First-principles data

At the PET-OMAD-S (machine-learned potential) level, an YB2C2(101) slab (I4/mcm, no. 140) (t_film = 12.7 Å) shows a surface formation energy of 1.85 J m-2. At the hybrid DFT (HSE06) level, a CoGa2(010) slab (Fddd, no. 70) (t_film = 4.3 Å) (remark: doubtful: it includes the strain energy of another functional's geometry) shows a surface formation energy of 1.49 J m-2. According to MACE-MPA-0 (machine-learned potential), the (10-10) surface of BaAg2Al (R-3m) (7.9 Å film) has a surface formation energy of 0.71 J m-2. At the DFT (PBEsol) level, a Sc4Zr(110) slab (I4/m, no. 87) (t_film = 5.1 Å) shows a surface formation energy of 1.42 J m-2. According to r2SCAN+SOC, a SrMgAg(100) slab (P4/nmm, no. 129) (t_film = 6.8 Å) (remark: doubtful: it includes the strain energy of another functional's geometry) has a surface formation energy of 0.66 J m-2. At the HSE12s level, a BaYPt2P2(11-20) slab (P-3m1, no. 164) (t_film = 8.2 Å) (remark: doubtful: it includes the strain energy of another functional's geometry) shows a surface formation energy of 1.15 J m-2. According to rev-vdW-DF2, a NbV6Mo2(001) slab (C2/m, no. 12) (t_film = 8.7 Å) (remark: doubtful: it includes the strain energy of another functional's geometry) has a surface formation energy of 2.99 J m-2. At the DFT (PBEsol) level, the (10-10) surface of AgF (P63/mmc) (10.6 Å film) shows a surface formation energy of 0.34 J m-2. At the HSEsol level, a CoAuIn(11-20) slab (P3m1, no. 156) (t_film = 8.9 Å) (remark: doubtful: it includes the strain energy of another functional's geometry) shows a surface formation energy of 0.95 J m-2. According to hybrid DFT (HSE06), a Ga2AlB2As5(010) slab (Cm, no. 8) (t_film = 5.6 Å) has a surface formation energy of 0.80 J m-2. At the hybrid DFT (HSE06) level, a LaVO4(001) slab (I4_1/a, no. 88) (t_film = 5.9 Å) shows a surface formation energy of 0.58 J m-2. At the hybrid DFT (HSE06) level, a Mg6PtGa2(10-10) slab (P-62m, no. 189) (t_film = 6.7 Å) (remark: doubtful: it includes the strain energy of another functional's geometry) shows a surface formation energy of 0.87 J m-2. At the HISS level, a β-TiCu4(100) slab (t_film = 8.9 Å) (remark: doubtful: it includes the strain energy of another functional's geometry) shows a surface formation energy of 1.88 J m-2. At the DFT (r2SCAN) level, a Ti2NbSb(110) slab (P4/mmm, no. 123) (t_film = 12.2 Å) shows a surface formation energy of 1.43 J m-2. According to r2SCAN+SOC, the (100) surface of Ti2IrGe2 (P4/mnc) (6.4 Å film) (remark: doubtful: it includes the strain energy of another functional's geometry) has a surface formation energy of 1.53 J m-2. According to PET-OMat-S (machine-learned potential), an Al2GeTe(110) slab (I-42d, no. 122) (t_film = 10.5 Å) has a surface formation energy of 0.55 J m-2.